Simulation summary

PBEsol + non-self-consistent spin-orbit coupling on rescaled r2SCAN geometries run on RuAl (space group Pm-3m, #221) (remark: not checked against measurements) finished: bulk ballistic conductance per area at 300 K (along [1-21]) = 1.34 ×10¹⁵ S/m²